BLYP predicts that Hg3CdSe2Te2 (R3m) has a theoretical band gap of 0.0 eV.

optPBE-vdW gives Sn3Cd5Se8 (R-3m) (biaxially strained by -3% in the (0001) plane) a density of states within about 0.4 eV of the Fermi level of 0.159 states/eV per atom, an energy relative to the unstrained cell of 13.04 meV/atom and a mean in-plane stress, positive in tension of -2.689 GPa.

BEEF-vdW gives BaAg2MoS4 (I222) (remark: not the ground state) a net moment of 0.2 μB per atom.

EAM (force field) gives Mo2W (Cmmm) a volume of 16 Å³ per atom.

DD-r2SCANH+SOC predicts that BiHfLaO6 (P312) has a theoretical smallest direct gap of 4.659 eV.

DFT-r2SCAN gives AuPd2Pt (P4/mmm) (at the lattice parameters of PtPd2Cu) a resistivity at 300 K of 5 μΩ cm.

DFT-HSE06 predicts that Cd3SeSTe (C222_1) has a volume of 30 Å³ per atom.

DFT-PBEsol predicts that Cu2GaAlTe2Se2 (C2) has a transverse speed of sound in a polycrystal of 2.237 km/s and an elastic Debye temperature of 258.1 K.

SCAN+rVV10 predicts that Al2AuY (Cmcm) has a density of states within about 0.2 eV of the Fermi level of 0.287 states/eV per atom.

PET-OMAD-S (machine-learned potential) predicts that Li2CsTeBr (I4mm) has a lowest optical phonon at the zone centre (negative if imaginary) of 48.44 cm⁻¹, a mean lattice thermal conductivity at 300 K of 0.637 W/(m K), a lattice thermal conductivity across the c axis at 300 K of 0.798 W/(m K), a lattice thermal conductivity along the c axis at 300 K of 0.314 W/(m K) and a mean lattice thermal conductivity at 300 K with a single isotope of each element of 0.644 W/(m K).

DFT-HSE06 predicts that NiAu2Ba (R-3m) has a lowest optical phonon at the zone centre (negative if imaginary) of 53.45 cm⁻¹.

PET-OMat-S (machine-learned potential) predicts that NiV2 (P-3m1) has an energy of formation of 0.0 eV per atom.

DFT-HSE06 predicts that TaLiN2 (I-42d) (at the lattice parameters of LiVN2) has a theoretical band gap of 3.1 eV.

LDA (VWN) gives AlNi2Pd (P4/mmm) (at p = 7.5 GPa) a density of states within about 0.2 eV of the Fermi level of 1.019 states/eV per atom, a mean Fermi velocity of 2.458 10⁵ m/s, a spin polarisation near the Fermi level of -19.00 % and a largest spin moment on one atom of 0.197 μB.

OFR2 gives RuRh3Al4 (Pmmm) a volume of 13 Å³ per atom.

DFT-HSE06 predicts that Li6NCl3 (P-3m1) has a theoretical smallest direct gap of 3.335 eV.

optB88-vdW predicts that Pb5S3Se2 (R-3m) has an energy of formation of -0.7 eV per atom.

DFT-r2SCAN gives TlLiCs2Cl6 (Fm-3m) (biaxially strained by +1% in the (001) plane) an energy relative to the unstrained cell of 0.600 meV/atom and a mean in-plane stress, positive in tension of 0.327 GPa.

DFT-r2SCAN gives InAl2Y6Mg3 (Immm) (+4.5% shear, axes [010] and [001]) (remark: without LO-TO splitting) a top optical phonon of 255 cm⁻¹.

r2SCAN+SOC predicts that W2LaSiGeC (P4mm) has a volume of 17 Å³ per atom.

DFT-r2SCAN predicts that L12 Rh3Ta (Pm-3m) (+6.75% shear, axes [110] and [001]) (remark: without LO-TO splitting) has a top optical phonon of 264 cm⁻¹.

DFT-r2SCAN predicts that InCoSc2 (P4/mmm) (biaxially strained by -0.5% in the (100) plane) has a net moment of 0.2 μB per atom.

DFT-r2SCAN predicts that SnHgCu2TeSe3 (Cm) has a mean distance from Te to its 4 nearest neighbours of 2.675 Å and a mean distance from Se to its 4 nearest neighbours of 2.540 Å.

r2SCAN0 predicts that MgZnPbSnS4 (P2/m) has a theoretical band gap of 1.1 eV.